We ran PBE+D3 on monoclinic In₂GaAl₃N₆ (Cm, monoclinic) (+3% shear strain between [100] and [010]) and found that its mean electron effective mass is 0.21 m_e.
When tetragonal TaSbV₂O₁₀ (P4, tetragonal) (-0.8% biaxial strain in the (001) plane) is calculated with PBEsol, the mean electron effective mass is 1.17 m_e.